Computed values

amorphous InGaZnO4 of low density (5.24 g/cm³), In atom (neighbours O at 2.12, 2.14, 2.16, 2.16, 2.25 and 2.33 Å; nearest metal Ga at 3.08 Å; 4.63 Å from the defect) at an O vacancy (charge +1; the missing O was bonded to 1 In, 1 Ga and 1 Zn; nearest metals Ga at 1.7 Å, In at 2.2 Å, Zn at 3.0 Å, Zn at 3.4 Å and Zn at 3.8 Å) by HSE06 on r2SCAN geometries (remark: a learned potential made the glass; this form is never the stable one in HSE06) -> integrated s spin density within the atom's PAW sphere -0.001 electrons, n_p↑ − n_p↓ within the atomic PAW sphere -0.001 electrons, d contribution to the atomic spin moment inside the PAW sphere 0.000 electrons